Simulation summary

crystal, symmetry, system, theory, remark, work function Φ [eV]
Bi5 S3 Sb1 Te6, -, "As on the Te site (As_Te) (site 2 of 6) in a sheet, 1-in-12 replacement", r²SCAN, "doubtful: the cells may differ in a second way, such as a distortion that only some of them made, so their differences needn't come from the stated change", 5.33
N1 O2 Zr8, P-3m1, "(10-10) face, thickness t = 11.7 Å", r²SCAN, -, 3.15
HfRhAl, Pnma, "(100) surface, 12.6 Å film", r²SCAN, -, 3.22
Ta4NbC4, I4/m, "(001) surface, 6.7 Å film", r²SCAN, -, 3.51
Fe5 Ta1 Ti4, P4/mmm, "(1 1 0) face, thickness t = 8.3 Å", GGA-PBEsol, -, 4.56
Ga2 O1 Sc4, I4/mmm, "(1 0 0) face, thickness t = 10.4 Å", r²SCAN, -, 3.17
Ag6 Pt5, C2/m, "(1 0 0) face, thickness t = 9.1 Å", r²SCAN, -, 5.25
Co1 Cu2 Zr1, I4/mmm, "(1 0 0) face, thickness t = 7.2 Å", HSE, -, 4.01
La1 O1 Se2 Te1, P4/nmm, "(1 0 0) face, thickness t = 6.2 Å", r²SCAN, -, 4.70
HfPd5In4, P4/mmm, "(110) surface, 7.0 Å film", HISS, -, 4.46
Cu1 Hf4 Rh1, P4/mmm, "(1 1 0) face, thickness t = 9.0 Å", r²SCAN, -, 3.97
Ni2Cu13, P-1, "(001) surface, 13.9 Å film", HSE, -, 4.35
Nb1 Sn2, I4/mmm, "(0 0 1) face, thickness t = 4.6 Å", GGA-PBEsol, -, 4.18
Au2 In1 Sb1, R-3m, "(11-20) face, thickness t = 10.4 Å", PBEsol+D3(BJ), doubtful: the cell's symmetry or starting geometry may have kept it from a lower structure, 4.54
Ag3 Au4 Sn2, C2/m, "(1 0 0) face, thickness t = 8.7 Å", SG4, "doubtful: the cells may differ in a second way, such as a distortion that only some of them made, so their differences needn't come from the stated change", 4.14
Mg1 Ti1 Zn1, P4/nmm, "(1 0 0) face, thickness t = 7.9 Å", LDA, -, 3.74